| Compound | Space group | Functional | Remark | Result |
|---|---|---|---|---|
| tetragonal NaSe2 (sodium tetraselenide) | I-42d | r²SCAN+rVV10 | - | electron density-of-states effective mass 4.2 m_0; conduction band effective density of states N_c at 300 K 2.2e+20 cm^-3; energy offset of the second conduction band from the first 0.00 eV; effective mass of holes 6.2 m_0; effective hole mass for density of states calculations 16 m_0; effective density of states in the valence band at 300 K 1.6e+21 cm^-3 |
| orthorhombic FeSn2F11 | Ibam | r²SCAN+U | - | electron density-of-states effective mass 32 m_0; conduction band effective density of states N_c at 300 K 4.6e+21 cm^-3; energy of the next same-spin conduction band above the lowest conduction band 0.08 eV; effective mass of holes 8.2 m_0; effective hole mass for density of states calculations 9.6 m_0; effective density of states in the valence band at 300 K 7.4e+20 cm^-3 |
| tetragonal Li2ReF6 | P4_2/mnm | r2SCAN | - | volume per atom 11.0 A^3/atom |
| Y2Sb | I4/mmm | r²SCAN+rVV10 | - | volume per atom 27.9 A^3/atom |
| CsGdMnO3 | Cmcm | r²SCAN+U | elastically unstable | second-order elastic constant C11 135 GPa; second-order elastic constant C12 18.0 GPa; second-order elastic constant C13 34.5 GPa; second-order elastic constant C22 41.1 GPa; second-order elastic constant C23 27.3 GPa; second-order elastic constant C33 145 GPa |
| orthorhombic LiSrGe2 | Pnma | r2SCAN | - | volume-normalized absorption cross section of a small nanosphere in water (400–700 nm) 11 μm²/μm³; volume-normalized absorption cross section of a small nanosphere in water (700–1350 nm) 8.9 μm²/μm³ |
| monoclinic CrFe5Ni6 | C2/m | r2SCAN | - | formation enthalpy -0.05 eV/atom |
| orthorhombic WMnRhIr | Pmmm | r2SCAN | - | mean atoms-in-molecules (AIM) basin volume for W 13.7 Å^3; mean atoms-in-molecules (AIM) basin volume for Mn 9.9 Å^3; mean atoms-in-molecules (AIM) basin volume for Rh 15.0 Å^3; mean atoms-in-molecules (AIM) basin volume for Ir 17.5 Å^3 |
| monoclinic OsF5 (osmium pentafluoride) | P2_1/c | r²SCAN+rVV10 | - | average QTAIM charge of Os 2.73 e; average QTAIM charge of F -0.55 e |
| La3Rh2Cu2Si4 | Immm | r2SCAN | - | bulk modulus K 112 GPa |
| C12H20CoN2O12 | P-1 | r²SCAN+U+rVV10 shifted to the HSE06 gap | - | refractive index for 589 nm light polarised at an angle of 27° to the a-axis 1.50; index of refraction at 589 nm for light polarized 46° from the c-axis 1.82; refractive index at 589 nm for light polarized at 42° to b 2.09 |
| monoclinic SrSbAs | P2_1/m | r²SCAN+rVV10 | - | λ at the reflectance dip 520 nm; reflectivity at the dip 29 % |